DFT results

When Fe on Al's site in α-Al2O3 (R-3c) (charge -1, spin 2, about C1 symmetry, nucleus: Al with 6 O at 1.86 to 1.99 Å, 3.44 Å from the atom with the most spin) is calculated with r2SCAN on HSE06 geometries (remark: the isotropic part lacks core polarization), the isotropic ²⁷Al HFCC is 1.95 MHz and the b(²⁷Al) = (A_∥ − A_iso)/2 is 0.57 MHz.
When As on Al's site in wurtzite AlN (P63mc) (charge -1, spin 1/2, about Cs symmetry, nucleus: Al with 4 N at 1.89 to 1.90 Å, 2.81 Å from the atom with the most spin, mean of 2 alike) is calculated with DD-PBE0 on HSE06 geometries (remark: this charge is never the stable one; the isotropic part lacks core polarization), the isotropic ²⁷Al HFCC is -2.06 MHz and the b(²⁷Al) = (A_∥ − A_iso)/2 is 1.98 MHz.